* AlMe3 adsorbed on α-cristobalite SiO2(101) with 4.9 Si-H per nm², associative (non-dissociative) adsorption at 0.61 nm⁻²: RPBE-D3//r2SCAN+rVV10 (remark: not checked against measurements) adsorption energy referenced to ½ (AlMe3)2 -0.03 eV
* an isolated pair of neutral B and Mg atoms, lowest electronic state found, spin-unrestricted: scalar-relativistic r2SCAN (remark: spin-contaminated, so the true ground state's may differ) 2M_S at R = 2 Å 1, 2M_S at R = 2.2 Å 1
* an extra Sr atom in fluorosilicate glass (SiOF) with 7% F, charge +2, mean over cells: PBEsol on r2SCAN geometries (remark: not checked against measurements; the glass is a bond-switching model) diffusion barrier for 10 Å of travel starting at the global-minimum site 0.87 eV
* the reaction Ti(N(CH3)2)3(Cp)* → Ti(CH3NCH2)(N(CH3)2)2(Cp)* + H* on Si-terminated C54-TiSi2(111): RPBE//rev-vdW-DF2 (remark: the barrier may be too low, as DFT didn't follow the whole path) apparent activation barrier, referenced to the gas-phase reactant 1.78 eV
* the gas-phase ion-pair formation e⁻ + AsCl2(OEt) → AsCl(OEt)⁺ + Cl⁻ + e⁻: ωB97M-V//ωB97X-D3(BJ) (remark: not checked against measurements) reaction threshold energy from thermochemistry at 0 K 7.42 eV
* reaction RuCp(CO)2* → Ru(CO)2* + (Cp)* on Ru(10-15): RPBE//rev-vdW-DF2 (remark: this method puts whole depositions too far uphill) reaction energy at infinite separation of the adsorbed species -0.33 eV
* a-In–Ga–Zn–O with cation ratio In:Ga:Zn = 3:1:2, O atom (bonded to 2 In and 1 Zn; 2.95 Å from the defect) at interstitial H (charge -1; as H on metal; nearest metals Zn at 1.8 Å, In at 1.9 Å, Zn at 2.5 Å, In at 2.7 Å and Ga at 3.3 Å): HSE06 on r2SCAN geometries (remark: such values missed their lab check; a learned potential made the glass; usually not the lowest form at this charge; includes a lasting rearrangement of the glass) ¹⁷O quadrupolar coupling constant C_Q 5.89 MHz
* HexSH adsorbed on bare α-MoO3(010), associative (non-dissociative) adsorption at 0.77 nm⁻²: rev-vdW-DF2//r2SCAN+rVV10 (remark: not checked against measurements; the gap nearly closes, so it's sensitive to the cell and method) Ead (negative values indicate attraction to the surface) -0.49 eV
* Cl-covered Si0.5Ge0.5(100)-(2×1) in which both atoms of every dimer carry one Cl each, reaction SiHCl3 → SiHCl2* + Cl* (opening one of the surface's Si-Ge bonds), supercell area 1.22 nm², p_gas = 10 Pa: transition-state theory on r2SCAN+rVV10 (remark: this method missed its lab check on sticking probabilities; a lower path may exist; one random arrangement of the alloy; with estimated vibrations) log10(ν / s⁻¹) of the reaction out of the adsorbed state at 250 °C 11.6, log10 of the rate constant from the adsorbed state in s⁻¹ at 250 °C -14.6
* a free-standing (001) film of 6 cation layers cut from tetragonal (P42/nmc) HfO2, indexed on a 3.6 × 3.6 × 5.2 Å cell, with 1 NH3 taken up on each face per 25 Å² cell: r2SCAN on r2SCAN+rVV10 geometries (remark: not checked against measurements; the film left that phase as it relaxed, and what it became depends on the search) surface excess energy per unit area relative to the parent crystal and gaseous NH3 at 0 K, averaged over both sides 0.505 J/m^2, relative energy ΔE taking the bulk m-phase (P21/c) and isolated NH3 at 0 K as zero 281.2 meV per cation, ΔE per adsorbed NH3 with respect to the clean film (negative when adsorption is favored) -1.555 eV
* SiCl2CH3 adsorbate on the silicon-terminated (112) face of tetragonal-phase WSi2: rev-vdW-DF2 (remark: some starts fell apart, so it may be short-lived) q_Bader(ads) -0.13 e, work-function difference between the surface with and without the adsorbate, one adsorbate per 1.24 nm² 0.08 eV, maximum harmonic vibrational wavenumber of the adsorbate 3032 cm^-1
* aqueous-phase hydrolysis of the Sn-O linkage by water in the Sn(OH)2F-OSn(OH)3 cluster representing SnO2, 3 extra explicit H2O, pure water, hydrolysis reaction: LC-ωPBE-D3(BJ)/SMD//B3LYP-D4 (remark: this method missed its lab check; the metal has fewer neighbors than in many solids, so may react far more easily than its film; the metal may hold too few waters; ωB97M-V's barriers on metals are below measured ones; forms with a further bridge, which can be much lower, were left out) maximum Gibbs energy rise from the reactants or any minimum to a later transition state at 25 °C 43.7 kJ mol⁻¹, log10(k_Eyring/s⁻¹) per bond at 25 °C in pure water 5.1
* wurtzite GaN (P63mc), P on N's site next to interstitial H, charge 0, spin 1/2, about Cs symmetry, nucleus: N with 4 Ga at 1.94 to 1.96 Å, 4.93 Å from the atom with the most spin: r2SCAN on HSE06 geometries (remark: this charge is never the stable one; in a test radical the isotropic part was over 25% off the all-electron value) isotropic hyperfine parameter A_iso of ¹⁴N 16.2 MHz, ¹⁴N dipolar HFCC A_dip (A∥ = A_iso + 2A_dip) 2.01 MHz
* gaseous 1,2,4,5-C6H2F4, name: 1,2,4,5-tetrafluorobenzene: binary-encounter-Bethe (BEB) theory on Hartree-Fock orbitals with an ωB97M-V threshold (remark: not checked against measurements) total cross section for ionization by electron impact at 10 eV 0.0594 Å², total cross section for ionization by electron impact at 12 eV 0.473 Å², total cross section for ionization by electron impact at 15 eV 1.16 Å², total cross section for ionization by electron impact at 20 eV 2.65 Å², total cross section for ionization by electron impact at 30 eV 6.48 Å², total cross section for ionization by electron impact at 50 eV 10.8 Å²
* Pca2₁ Hf0.5Zr0.5O2 with 6.25% Y on cation sites, compensated by vacancies on 1.56% of O sites, film constrained in plane to the (111) net of the polar phase, biaxially strained by -1%, own lowest-energy orientation, alloy modeled by one Hf15Zr15Y2O63 SQS: r2SCAN+rVV10 V/N_cation 33.51 Å^3, mean in-plane stress (tensile positive) -3.6 GPa
* amorphous Ga-Zn oxide (Ga:Zn = 1:5), Zn atom (with a share of the trapped electrons; neighbours O at 1.95 and 1.96 Å; H at 2.00 Å; nearest metal Zn at 2.46 Å; 1.44 Å from the defect) at an O vacancy holding one H (charge -1; as H on metal; the missing O was bonded to 4 Zn; nearest metals Zn at 1.4 Å, Zn at 1.6 Å, Zn at 1.8 Å, Zn at 2.2 Å and Zn at 3.6 Å): r2SCAN (remark: a learned potential made the glass; metals trap two of the electrons, and in HSE06 such forms are almost never as stable as charge +1) gain ΔNs in sphere-integrated s-state occupation, referenced to the same atom in the defect-free system 0.10
* gas-phase reaction MoO2HI → MoO2 + HI: r2SCAN-D4//PBE0-D3(BJ) (remark: not checked against measurements; the saddle lies below the separated products; the products need a change of spin) ΔH‡_298K for a single step 256.3 kJ mol⁻¹
* antipolar orthorhombic (Pbca) ZrO2 doped with 3.12 cat.% Sr, charge-compensated by oxygen vacancies on 1.56% of the O sites, film constrained in plane to the (111) net of the polar phase, biaxially strained by -3%, own lowest-energy orientation, alloy modeled by one Zr31SrO63 SQS: HSE06 on r2SCAN+rVV10 geometries (remark: not checked against measurements) E_HOMO − E_HOMO(polar Pca2_1 film), anion-aligned -0.10 eV, conduction band minimum relative to that of the polar Pca21 film (aligned at the anions) 0.22 eV
* the gas-phase reaction SiEtF3 → SiHF3 + C2H4: PBE0-D3(BJ) (remark: not checked against measurements) ΔH_rxn at 298 K 158.8 kJ mol⁻¹, molar reaction entropy Δ_rS_m at 298 K and 1 bar 144 J/(mol K)
* gas-phase reaction Zn(N(CH3)2)(C2H5) → Zn(N(CH3)2) + C2H5: r2SCAN-D4//PBE0-D3(BJ) (remark: not checked against measurements) ΔrH(298 K) 262.6 kJ mol⁻¹
* wurtzite AlN alloyed with Sc at 25% of the cation sites, (0001)-oriented film at -2% biaxial strain, single Al36Sc12N48 special quasirandom structure: LDA (remark: the same calculation in r2SCAN+rVV10 missed its lab check) electromechanical coupling factor kt² 10.3 %
* reaction Al(iPr-amd)I* → AlI* + iPr-amd* on Al-terminated θ-CuAl2(001), iPr-amd: N,N'-diisopropylacetamidinate: rev-vdW-DF2 (remark: this method missed its lab check) activation energy from the adsorbed reactant 0.52 eV
* V_O defect in amorphous In-Zn oxide, In/Zn = 1/5, N = 150 atoms, sample 4: HISS (remark: a learned potential made the glass; not checked against measurements; the highest saddle's energy is only estimated) minimax barrier for long-range diffusion starting at the lowest-energy site, charge state +2 1.23 eV
* Cu(OAc)(s), chain-type crystal, SG P21/m, 4 f.u./primitive cell: r2SCAN-D4//rev-vdW-DF2 (remark: the same calculation in rev-vdW-DF2 missed its lab check on differences between like compounds; melting and decomposition are ignored; this method overstates metal-organics' vapor pressures, on average over tenfold; a free molecule has an imaginary mode) vapour pressure at 25 °C expressed as log₁₀(p/Pa) -10.9, vapour pressure at 150 °C expressed as log₁₀(p/Pa) -3.1, vapour pressure at 200 °C expressed as log₁₀(p/Pa) -1.2, vapour pressure at 250 °C expressed as log₁₀(p/Pa) 0.4, sublimation temperature at 1 Torr vapor pressure 594 K
* SrIr2B2 (Fddd), r2SCAN structure, axes a < b < c: LAK (ρ₀λ)_a, constant mean free path 45.5 ×10⁻¹⁶ Ω m², resistivity–mean free path product for transport along b, constant-λ approximation 29.5 ×10⁻¹⁶ Ω m², resistivity–mean free path product for transport along c, constant-λ approximation 70.5 ×10⁻¹⁶ Ω m², resistivity × mean free path (constant MFP, based on direction-averaged conductivity) 42.8 ×10⁻¹⁶ Ω m²
* ZnInGaO4 (IGZO) (R3m, #160), Hf atom occupying a Ga lattice site: HSE06 nearest-neighbour distance dNN of Hf (neighbour: O), charge +1 1.97 Å, off-centre displacement of the Hf atom at charge +1 0.02 Å
* interstitial O2 in amorphous In-Ga-O (In:Ga = 2:1), at the edge of a void, where it stays an S = 1 O2 molecule at net charge 0, one O with no metal neighbor and the other attached to In at 2.62 Å: r2SCAN (remark: a learned potential made the glass; not checked against measurements, and a related check on crystals missed; one site in one model) correlation energy U including structural relaxation -0.07 eV
* gas-phase EI fragmentation pathway CH2F + e⁻ → CH2 + F⁺ + 2e⁻: PBE0-D3(BJ)//ωB97X-D3(BJ) (remark: not checked against measurements) reaction threshold energy from thermochemistry at 0 K 22.55 eV
* W(110), with half a layer of O in threefold hollows (2×1) versus amorphous SiO2 with 4.1 OH per nm², initial uptake of tetrakis(ethylmethylamido)hafnium with no inhibitor, precursor partial pressure 10 Pa: transition-state theory on r2SCAN+rVV10 (no better than guessing on published processes) (remark: this method missed its lab check on sticking probabilities; first steps on ideal surfaces, not a film's selectivity; one patch of a glass that a learned potential made; the slab has a lower form; this approach missed its lab check on selectivity; uptake on O-covered W may be too high; uptake on SiO2 may be too high) log10 of the uptake rate on O-covered W over that on SiO2 (150 °C) 0.0, log10 of the uptake rate on O-covered W over that on SiO2 (250 °C) 0.0, log10 of the uptake rate on O-covered W over that on SiO2 (350 °C) 0.0
* bare (111) face of platinum, MoO2Br2 adsorbed, 1.07 nm² supercell: RPBE//r2SCAN+rVV10 (remark: not checked against measurements; its electronic state is in doubt; the adsorbed molecule has a nearly broken bond) adsorption energy of the intact molecule, negative when bound 0.15 eV
* diamond cubic Si (Fd-3m), As on Si's site next to a vacancy of Si, in its lowest form at each charge: r2SCAN (remark: the spin is unsure) lowest principal value of the force dipole tensor at defect charge q = -1, Fermi level at the top of the valence band (positive when it dilates the crystal) -27.0 eV, middle eigenvalue of the elastic dipole tensor, charge state -1, EF at the valence band maximum (positive for lattice expansion) -7.9 eV, highest principal component of the elastic dipole tensor, P_max (charge state -1, Fermi level at the valence band maximum, positive for expansion of the host) -2.7 eV
* Bi_3 cluster adsorbed on Ti(0001), lowest-energy flat-lying configuration: PBEsol (remark: the program warned about an electronic state; the slab's magnetism may be an artefact) min. d(Bi–Bi), intracluster 3.47 Å, minimum distance to surface Ti atoms 2.74 Å, Σm_Hirshfeld over the cluster atoms (spin only) 0.0 μ_B, adhesion energy relative to the free cluster frozen in its supported geometry (positive = bound) 10.05 eV